Computed values

formula; system; functional; result
second transition state in the aqueous cleavage of the Si-O bond of Si(OH)3-OB(OH)2 (a cluster model of borosilicate glass) by water; "3 further explicit waters, in pure water, associative path; at this point: 2 H transfers"; B3LYP-D4/C-PCM; "r(Si–O_leaving) 1.768 angstrom; imag. freq. (abs. value) 633 cm⁻¹"
the second intermediate in the aqueous cleavage of the Si-O bond of SiF3-OSi(OH)2F (a cluster model of SiO2) by HF with H3O⁺; "3 further explicit waters, etchant at 1 mol/L, its parts already together, associative path; at this point: adduct"; B3LYP-D4/C-PCM; r(Si–O_leaving) 1.706 angstrom
first transition state in the aqueous cleavage of the Si-O bond of Si(CH3)3-OSiH3 (a cluster model of a low-k organosilicate) by NH2O⁻; "3 further explicit waters, etchant at 1 mol/L, associative path; at this point: Si-O forms"; B3LYP-D4/C-PCM; "r(Si–O_leaving) 1.745 angstrom; imag. freq. (abs. value) 74 cm⁻¹; length of the forming Si–O bond 2.429 angstrom; angle between the forming bond and the leaving-group bond 178 degrees"
second transition state in the aqueous cleavage of the Si-O bond of Si(OSi(OH)3)F2-OSi(OH)3 (a cluster model of SiO2) by H3PO4; "3 further explicit waters, etchant at 1 mol/L, associative path; at this point: Si-O breaks and 2 H transfers"; B3LYP-D4/C-PCM; "r(Si–O_leaving) 1.905 angstrom; imag. freq. (abs. value) 610 cm⁻¹"